Computed values

compound & system & functional & shortest Te–H distance [Å] \\
\hline
gaseous TeHEt⁻ & doublet, in loosely held pieces, anion of: ethylhydridotellurium & ωB97X-D3(BJ) & 1.661 \\